CaHgI2 (R-3m) / LDA / hole effective mass mh* harmonically averaged over directions 2.383 mₑ
La2AgSi3 (P-6m2), (11-20) facet, 6.3 Å thin film / PBEsol / electronic density of states near the Fermi level (within about 0.2 eV) 0.748 states/eV per atom